ScIn3N4 [P-43m] by PBEsol (remark: doubtful: it includes the strain energy of another functional's geometry) => energy of mixing from ScN and InN in the F-43m structure 9.169 meV/atom